First-principles data

| crystal | symmetry | method | remark | result |
|---|---|---|---|---|
| Ag2ScInBr6 | R3 | PBEsol | - | directional harmonic mean hole mass ⟨1/m_h*⟩⁻¹ 1.094 m_0; Voigt–Reuss–Hill shear modulus 6.44 GPa; Young's modulus (Voigt–Reuss–Hill average) 18.01 GPa; single-crystal elastic constant C11 38.05 GPa; single-crystal elastic constant C12 24.89 GPa |
| Be2Zn2TeSe3 | C2 | PBEsol | - | directional harmonic mean hole mass ⟨1/m_h*⟩⁻¹ 0.294 m_0; Voigt–Reuss–Hill shear modulus 36.95 GPa; Young's modulus (Voigt–Reuss–Hill average) 93.61 GPa; maximum zone-centre phonon frequency ω_max of the modelled cell 507.9 cm^-1; alloy formation enthalpy from the I-42d parent compounds BeZnTe2 and BeZnSe2 17.33 meV/atom; ν_VRH 0.267 |
| ScKTe2 | P-3m1 | r2SCAN | - | directional harmonic mean hole mass ⟨1/m_h*⟩⁻¹ 0.311 m_0 |
| Ba4TlIn3Sb4 | Cm | r2SCAN | - | directional harmonic mean hole mass ⟨1/m_h*⟩⁻¹ 0.339 m_0; Voigt–Reuss–Hill shear modulus 18.95 GPa; Young's modulus (Voigt–Reuss–Hill average) 47.33 GPa; maximum zone-centre phonon frequency ω_max of the modelled cell 134.5 cm^-1; alloy formation enthalpy from the P63mc parent compounds BaTlSb and BaInSb 2.014 meV/atom; ν_VRH 0.249 |
| CaSnTe2 | P4/mmm | WC | doubtful: the gap is so narrow that the bands may be inverted | directional harmonic mean hole mass ⟨1/m_h*⟩⁻¹ 0.050 m_0 |
| BePbN2 | I-42d | mBJ+SOC | - | directional harmonic mean hole mass ⟨1/m_h*⟩⁻¹ 0.409 m_0 |
| NaBaAgGeSe4 | I-4 | PBEsol | - | directional harmonic mean hole mass ⟨1/m_h*⟩⁻¹ 1.904 m_0 |
| PbSi5C6 | P31m | GFN1-xTB (tight binding) | - | directional harmonic mean hole mass ⟨1/m_h*⟩⁻¹ 1.019 m_0 |
| Ag2GaInO4 | P-3m1 | r2SCAN | doubtful | directional harmonic mean hole mass ⟨1/m_h*⟩⁻¹ 1.261 m_0 |
| Mg2PbSnSe4 | Pmm2 | r2SCAN | - | directional harmonic mean hole mass ⟨1/m_h*⟩⁻¹ 0.351 m_0 |
| Sr2Ca2Mg2As3P | Cm | HSE06 | - | directional harmonic mean hole mass ⟨1/m_h*⟩⁻¹ 0.351 m_0; maximum zone-centre phonon frequency ω_max of the modelled cell 305.0 cm^-1; alloy formation enthalpy from the Cmc21 parent compounds SrCaMgP2 and SrCaMgAs2 2.640 meV/atom |
| Ag2SiSTe2 | Cmc2_1 | r2SCAN | - | directional harmonic mean hole mass ⟨1/m_h*⟩⁻¹ 0.693 m_0 |
| Li2SnGeSe2S2 | Fmm2 | PBEsol | - | directional harmonic mean hole mass ⟨1/m_h*⟩⁻¹ 0.373 m_0 |
| CaAl2As2 | R-3m | r²SCAN-L | - | directional harmonic mean hole mass ⟨1/m_h*⟩⁻¹ 0.204 m_0 |
| KRhSe2 | R-3m | PBEsol | - | directional harmonic mean hole mass ⟨1/m_h*⟩⁻¹ 1.174 m_0; Voigt–Reuss–Hill shear modulus 30.56 GPa; Young's modulus (Voigt–Reuss–Hill average) 77.97 GPa; single-crystal elastic constant C11 128.4 GPa; single-crystal elastic constant C12 39.62 GPa |
| Sr2Zn2O2SeTe | P3m1 | r2SCAN | - | directional harmonic mean hole mass ⟨1/m_h*⟩⁻¹ 0.341 m_0 |
| Cs5AuSOSe | P4mm | LDA | doubtful | directional harmonic mean hole mass ⟨1/m_h*⟩⁻¹ 1.643 m_0 |
| ordered VI1.25Br0.75 | Cm | LDA | not the ground state; doubtful | directional harmonic mean hole mass ⟨1/m_h*⟩⁻¹ 2.290 m_0 |
| Y2TeSeH2 | P-6m2 | TASK | - | directional harmonic mean hole mass ⟨1/m_h*⟩⁻¹ 0.265 m_0 |
| Mg3Hf2TiIr3Ga3 | Imm2 | r2SCAN | doubtful | directional harmonic mean hole mass ⟨1/m_h*⟩⁻¹ 0.587 m_0 |
| MgGaAlSe2Te2 | C2 | r²SCAN+rVV10 | doubtful | directional harmonic mean hole mass ⟨1/m_h*⟩⁻¹ 0.400 m_0 |
| K2NaVO8 | I-42m | LDA+U | - | directional harmonic mean hole mass ⟨1/m_h*⟩⁻¹ 2.790 m_0 |
| CaMg2Al2N4 | Cm | PBEsol | - | directional harmonic mean hole mass ⟨1/m_h*⟩⁻¹ 1.117 m_0; Voigt–Reuss–Hill shear modulus 78.10 GPa; Young's modulus (Voigt–Reuss–Hill average) 196.1 GPa; ν_VRH 0.255; polycrystalline longitudinal sound velocity 8.804 km s⁻¹ |
| CdSnS2 | P6_3mc | rVV10 | - | directional harmonic mean hole mass ⟨1/m_h*⟩⁻¹ 1.025 m_0; Voigt–Reuss–Hill shear modulus 9.53 GPa; Young's modulus (Voigt–Reuss–Hill average) 26.35 GPa; single-crystal elastic constant C11 50.57 GPa; single-crystal elastic constant C12 34.20 GPa |
| LiRhSSe | R3m | r2SCAN | - | directional harmonic mean hole mass ⟨1/m_h*⟩⁻¹ 1.558 m_0 |
| LiHfNO | Pmmn | PBEsol+U | doubtful | directional harmonic mean hole mass ⟨1/m_h*⟩⁻¹ 0.421 m_0 |
| BaSrCa2Zn2Te6 | Amm2 | r2SCAN | - | directional harmonic mean hole mass ⟨1/m_h*⟩⁻¹ 0.411 m_0; maximum zone-centre phonon frequency ω_max of the modelled cell 200.2 cm^-1; alloy formation enthalpy from the Cmcm parent compounds BaCaZnTe3 and SrCaZnTe3 2.415 meV/atom |
| Li2SiS3 | Cc | r²SCAN+D3(BJ) | doubtful | directional harmonic mean hole mass ⟨1/m_h*⟩⁻¹ 2.141 m_0 |
| CsKSeF6 | P312 | r2SCAN | doubtful | directional harmonic mean hole mass ⟨1/m_h*⟩⁻¹ 4.778 m_0 |
| Rb2K2BeP2 | R3m | LDA | - | directional harmonic mean hole mass ⟨1/m_h*⟩⁻¹ 1.789 m_0; alloy formation enthalpy from the R-3m parent compounds Rb4BeP2 and K4BeP2 6.695 meV/atom |
| CdSb2PbO6 | R3 | r²SCAN+rVV10 | - | directional harmonic mean hole mass ⟨1/m_h*⟩⁻¹ 3.145 m_0 |
| SrPbF6 | R-3 | HSE06 | doubtful | directional harmonic mean hole mass ⟨1/m_h*⟩⁻¹ 5.867 m_0 |